{"formula": "bond-breaking step CH3CH2I* → CH2CH2I* + hydrogen adatom on ruthenium (0001) with a preadsorbed CH2CHCH2 density of 2.9 nm⁻²", "case": "supercell area of 1.02 nm²", "xc": "optB88-vdW//rev-vdW-DF2", "remark": "not checked against measurements; an adsorbed state may be short-lived", "ΔE_rxn (species adsorbed separately) [eV]": 0.63}
{"formula": "amorphous ZnSnO3", "case": "reaction Zn-O + H2 → Zn-H + H-O of one molecule with one Zn-O bond, at one 2.07 Å bond picked as typical, with the attacked Zn bonded to 4 O, and the leaving O to 3 Zn and 1 Sn at angles of 80°, 109° and 125° to the bond", "xc": "PBE0-D3(BJ) on r2SCAN+rVV10 geometries", "remark": "the same calculation in r2SCAN+rVV10 missed its lab check on reaction energies; a learned potential made the glass; other bonds change too; the search is unsure in glasses with a metal; reducing the cations instead may be far more favourable; the energy may include a settling of the glass", "reaction energy relative to the gas-phase molecule and the pristine glass (negative = exothermic) [eV]": 1.57}
{"formula": "reaction Zr(CH3)2* → Zr(CH2)(CH3)* + H* on Si-terminated ZrSi2(021) (axes c < a < b)", "xc": "RPBE//rev-vdW-DF2", "remark": "this method puts whole depositions too far uphill", "ΔE_rxn (species adsorbed separately) [eV]": -0.58}
{"formula": "(111) face of silicon with all top-layer atoms singly terminated by OH", "case": "etch step (*Si)3Si(OH) + HCl(g) → (*Si)2SiCl(OH) + *SiH (HCl breaking the Si-Si back bond), cell area 1.15 nm²", "xc": "HSE06-D3(BJ)//r2SCAN+rVV10", "remark": "not checked against measurements", "product energy relative to the separated reactants [eV]": -0.09, "reaction energy from separated reactants to product at the most favorable site found [eV]": -0.32}
{"formula": "monoclinic HfO2(-111) bearing 2.3 terminal OH, 2.3 bridging OH and 2.3 H2O per nm² (hydroxylated)", "case": "reaction O-H* + WF6 → O-WF5* + HF (first ligand exchange), cell area 1.31 nm²", "xc": "r2SCAN+rVV10", "remark": "not checked against measurements", "reaction energy from separated reactants to separated products at the most favorable site found [eV]": -1.51}
{"formula": "H–Si bond cleavage in adsorbed SiH on Rh(100), leaving H* and Si*", "xc": "rev-vdW-DF2", "remark": "not checked against measurements", "ΔE_rxn (species adsorbed separately) [eV]": -0.24}
{"formula": "Co(CH2CHCH2)(CO)3* + O* -> Co(CH2CHCH2)(CO)2* + CO2* on Co (0001)", "xc": "optB88-vdW//rev-vdW-DF2", "remark": "this method puts whole depositions too far uphill; a ligand is bound by another atom than usual", "ΔE_rxn (species adsorbed separately) [eV]": 0.67}
{"formula": "reaction Ni(dmap)* + H* → Ni* + Hdmap* on Al-terminated NiAl(100)", "case": "Hdmap: 1-dimethylamino-2-propanol, dmap: 1-dimethylamino-2-propoxide", "xc": "RPBE//rev-vdW-DF2", "remark": "this method puts whole depositions too far uphill", "ΔE_rxn (species adsorbed separately) [eV]": 1.62}
{"formula": "the reaction Ru(CH3CH(CH2)CH3)Cl(CO)3* + H* → RuCl(CO)3* + CH3CH(CH3)CH3* on Al/Ru-terminated RuAl(110)", "xc": "r2SCAN+rVV10//rev-vdW-DF2", "remark": "this method puts whole depositions too far uphill; a ligand is bound by another atom than usual; the slab's lower magnetic state isn't used", "ΔE_rxn (species adsorbed separately) [eV]": -0.08}
{"formula": "dissociation of adsorbed SiH2I2 into adsorbed SiH2I and adsorbed I on the Si-terminated (110) surface of Mo3Si precovered with 5.9 I per nm²", "case": "supercell area of 1.35 nm²", "xc": "optB88-vdW//rev-vdW-DF2", "remark": "not checked against measurements", "ΔE_rxn (species adsorbed separately) [eV]": 1.37}
{"formula": "α-cristobalite SiO2 (101) slab, NH2 coverage 4.9 nm⁻²", "case": "etch step (*O)2SiF2 + HCl(g) → (*O)SiClF2 + *OH (HCl breaking the Si-O back bond; once the site has reacted with 1 HF), cell area 1.63 nm²", "xc": "r2SCAN+rVV10", "remark": "not checked against measurements; the surface is metastable, as it has a lower form", "product energy relative to the separated reactants [eV]": 0.49, "reaction energy from separated reactants to product at the most favorable site found [eV]": 0.02}
{"formula": "Al(CH3)Cl2* → Al(CH3)Cl* + Cl* step on the (001) face of Al/Cu-terminated η2-CuAl, indexed with b < c < a", "xc": "rev-vdW-DF2", "remark": "this method puts whole depositions too far uphill", "ΔE_rxn (species adsorbed separately) [eV]": 0.22}
{"formula": "otherwise clean GaAs(001)-β2(2×4)", "case": "reaction Ga(C2H5)2* → GaC2H5* + H* + C2H4(g) (β-hydride elimination; the group's β H atom goes to a surface As atom that is two bonds from its site) at a threefold atom at the trench's edge and the dimer atom that it bears (Ga-H and As-Ga(C2H5)2), 2.55 nm² cell", "xc": "r2SCAN+rVV10", "remark": "not checked against measurements; the initial surface has a lower form", "reaction energy including product desorption [eV]": 2.16, "reaction energy, final state = products on the surface before desorption [eV]": 1.67}
{"formula": "β-phase Si3N4(0001) with mixed surface termination, 6.0 NH2 plus 6.0 NH per nm²", "case": "etch step (*N)2SiF2 + HF(g) + H2O(g) → (*N)SiF3 + *NH + H2O(g) (HF breaking the Si-N back bond, with H2O as the proton's relay; once the site has reacted with 1 HF; the site also has a dative bond to *NH2), 1.50 nm² supercell", "xc": "HSE06-D3(BJ)//r2SCAN+rVV10", "remark": "not checked against measurements", "net reaction energy including product desorption, relative to the separated reactants [eV]": -0.54, "reaction energy before product desorption, relative to the separated reactants [eV]": -0.94}
{"formula": "GeSe in non-crystalline form", "case": "reaction Ge-Se + H2O → Ge-OH + H-Se of one molecule with one Ge-Se bond, average of 2 typical bonds", "xc": "r2SCAN on r2SCAN+rVV10 geometries", "remark": "the same calculation in r2SCAN+rVV10 missed its lab check on reaction energies; a learned potential made the glass; many such bonds gave no path", "reaction energy relative to the gas-phase molecule and the pristine glass (negative = exothermic) [eV]": 1.19}
{"formula": "Cl loss from SiH3Cl* to give SiH3* and Cl* on the Si-terminated (112) facet of tetragonal-phase MoSi2 already carrying 16.9 F adatoms per nm²", "case": "supercell area of 1.24 nm²", "xc": "optB88-vdW//rev-vdW-DF2", "remark": "not checked against measurements; the surface itself rearranges; the layer rearranges into a higher form than its reference, and a lower one may exist; the layer has a lower arrangement that the search missed; may include a further rebuilding of the surface", "ΔE_rxn (species adsorbed separately) [eV]": 1.22}